First-principles data

MGGAC gives V3SnO8 (space group P2) (+1.5% biaxial strain in the (100) plane) a density of states within about 0.4 eV of the Fermi level of 0.183 states/eV per atom, a spin polarisation near the Fermi level of 99.99 % and a largest spin moment on one atom of 1.168 μB.
DFT (PBEsol) gives Zr2TiRh3 (space group Immm) a formation energy of -0.82 eV per atom.
DFT (PBEsol) gives BeRbSb (space group P6$_{3}$/mmc) an elastic Debye temperature of 255.2 K.
DFT-LDA gives Sn$_{2}$Co$_{2}$Ni (space group Pmma) a density of states within about 0.2 eV of the Fermi level of 0.863 states/eV per atom and a largest spin moment on one atom of 0.000 μB.